DFT results

With r2SCAN-L, we obtain for Hf2Zr2C2SeS (space group P3m1, #156) (ordered P3m1 structure with 5% unlike-atom pairs) (remark: doubtful: it includes the strain energy of another functional's geometry) an energy relative to the P-6m2 ordering with 32% unlike pairs of 3.827 meV per atom.